Simulation summary

Q: What does DFT (PBEsol) give for AsCaHZn in R3̄m (remark: without LO-TO splitting)?
A: The highest zone-center phonon is 1297 cm-1.

Q: What does SCAN give for a neutral O vacancy (next to 3 Mg and 1 Sn) in Mg4SnSiO8 in C2/m (28-atom cell, from the pure elements) (remark: doubtful: it includes the strain energy of another functional's geometry)?
A: The formation energy is 5.0 eV.

Q: What does r²SCAN+SOC give for a Sb dopant on an As site in As₂In₅N₂P in Cm (1 in 6)?
A: The density of states within about 0.4 eV of the Fermi level is 0.041 states/eV per atom.

Q: What does DFT (PBEsol) give for a (001) slab of BaBi₂Sn (about 9 Å thick (on the ordered crystal's own axes), with Sb for the outermost Bi)?
A: The work function is 3.7 eV.

Q: What does HSE03 give for the (010) face of Al₂As₃In in Cc (12.3 Å film) (remark: doubtful: it includes the strain energy of another functional's geometry)?
A: The surface energy is 0.7 J/m2.

Task: estimate the MVS result for a Mo dopant on a Si site in BaO₈P₂Si in C2/m (1 in 4).
Answer: net spin moment of the cell 2.014 μB and largest spin moment on one atom 1.727 μB

Task: estimate the rMS-RPBEl result for the (112̄0) face of Al₃Pt₂ in P3̄m1 (6.3 Å film) (remark: doubtful).
Answer: work function 4.6 eV

Q: What does PET-OMat-S (machine-learned potential) give for the (101̄1) face of Li₆O₆U in R3̄m (5.2 Å film)?
A: The surface energy is 0.5 J/m2.

Q: What does hybrid DFT (HSE06) give for a 2D sheet of PtSe₆Sn₂ in C2/m (2 layers)?
A: The computed smallest direct gap is 1.598 eV.

Task: estimate the HSE12s+SOC result for the (100) surface of K5AuCl4 in C2/m (12.9 Å film).
Answer: ionization potential 3.8 eV

Task: estimate the r²SCAN+rVV10 result for the (110) surface of Ti2CoPd in P4/mmm (9.9 Å film) (remark: doubtful).
Answer: magnetic moment 0.1 μB/atom

Q: What does HSE12s give for a neutral Ca vacancy in Al₃CaFe₂ in Cmcm (24-atom cell)?
A: The density of states within about 0.4 eV of the Fermi level is 0.332 states/eV per atom, the spin polarisation near the Fermi level is -0.58 %, the net spin moment of the cell is 18.93 μB and the largest spin moment on one atom is 2.803 μB.

Task: estimate the HISS result for the (010) surface of AcCN2F in P21/m (8.2 Å film) (remark: doubtful: it includes the strain energy of another functional's geometry).
Answer: surface energy 0.7 J/m2

Task: estimate the DFT (PBEsol) result for AgAlBaSn₂ in C2.
Answer: volume 26 Å³/atom

Task: estimate the DFT (r2SCAN) result for Au substituting for Pd (site 2 of 5) in ScPd14Zn in P4/mmm (7.14% Au).
Answer: lattice constant a 5.552 Å, lattice constant c 7.878 Å, mean distance from the doped site to its 12 nearest neighbours 2.794 Å and change in volume per atom 1.152 %

Q: What does r²SCAN+rVV10 give for the (101) surface of Ti3FeIr2 in P4/mmm (11.2 Å film)?
A: The computed band gap is 0.0 eV.